wurtzite AlN with Zn on 12.5% of the cation sites and Mo on 4.17% of the cation sites, stress-free, one quasi-random Al40Zn6Mo2N48 cell, lowest unconstrained path found for polarization reversal in 48 formula units | HSE06 on r2SCAN+rVV10 geometries (remark: not checked against measurements) | transition-state energy for polarization switching, relative to the initial polar state 80.5 meV per formula unit
gadolinium-doped ZrO2 in the polar Pca2_1 phase, Gd on 6.25% of cation sites with compensating V_O on 1.56% of O sites, (001)-oriented film at +2% biaxial strain, single Zr30Gd2O63 special quasirandom structure, lowest unconstrained polarization-switching path found for 32 formula units | PBEsol (remark: not checked against measurements; the path passes a structure below both polar states) | transition-state energy for polarization switching, relative to the initial polar state 10.1 meV per formula unit